Computed values

Task: estimate the r²SCAN+rVV10 result for an I atom (no bond to the surface; accepting 3 H bonds from O) of reacted HI (split into I (with no bond to the surface) and H (on O)) on amorphous Al2O3 surface with OH at an areal density of 7.2 nm⁻² (0.90 nm⁻² coverage) (remark: one small patch, and a learned potential made the glass; the surface is metastable, as it has a lower form; other products may be lower).
Answer: shortest hydrogen-bond length from H to its acceptor (accepted from O) 2.27 Å and height above the adsorbate-free surface's top heavy atom 0.0 Å

Q: What does r²SCAN+rVV10 give for a Cl atom (no bond to the surface; accepting 2 H bonds from N) of reacted HCl (split into Cl (with no bond to the surface) and H (on N)) on NH2/H-terminated Si(100)-(2×1) (one of each per dimer, all NH2 on the same side of the dimer row) (0.85 nm⁻² coverage) (remark: other products may be lower)?
A: The shortest hydrogen-bond length from H to its acceptor (accepted from N) is 1.92 Å and the height above the adsorbate-free surface's top heavy atom is -0.1 Å.